First-principles data

r2SCAN meta-GGA gives Ba3SiO5 [I4/mcm, #140] an E_form of -3.2 eV/atom. rev-vdW-DF2 gives ordered YSb0.2As0.8 [Immm, #71] (remark: doubtful: it includes the strain energy of another functional's geometry) an E_form of -1.5 eV/atom. DFT (PBEsol) predicts that Tl4InP3S3 [Pmm2, #25] has an E_form of 0.0 eV/atom. RPA@PBEsol gives CaCrMnP2 [I-4m2, #119] (remark: doubtful: it includes the strain energy of another functional's geometry) an E_form of -0.7 eV/atom. MACE-MPA-0 (machine-learned potential) gives Au5Ag [P4/mmm, #123] an E_form of 0.0 eV/atom. AM05 gives CaHfAu2 [P4/mmm, #123] an E_form of -0.6 eV/atom. DFT (PBEsol) gives HfZr3O [Pm-3m, #221] an E_form of -1.2 eV/atom. DFT (PBEsol) predicts that V2RhSi2 [P4/mbm, #127] has an E_form of -0.6 eV/atom. r2SCAN+SOC predicts that TaNb2W2Mo [Amm2, #38] has an E_form of -0.1 eV/atom. DFT (PBEsol) predicts that K2ZrRuO6 [Amm2, #38] has an E_form of -1.9 eV/atom. HSE06 hybrid DFT gives Ag2CdSiS2Se2 [Fmm2, #42] an E_form of -0.5 eV/atom. PET-MAD-S 1.6 (machine-learned potential) predicts that InGaSTe [Pmn21, #31] (remark: doubtful: it relaxed to a cell whose proportions differ from the given one's by over 8%) has an E_form of -0.5 eV/atom. DFT (PBEsol) predicts that Ru4Al3Si [Pmmm] has an E_form of -0.7 eV/atom. PET-OMat-S+D3(BJ) (machine-learned potential) gives Cd2Sn2PAs3 [C2, #5] an E_form of -0.1 eV/atom. DFT (PBEsol) gives Zn2ZrO4 [Imma] an E_form of -2.3 eV/atom. HSE06 hybrid DFT predicts that LiNi7 [Fm-3m, #225] has an E_form of -0.1 eV/atom.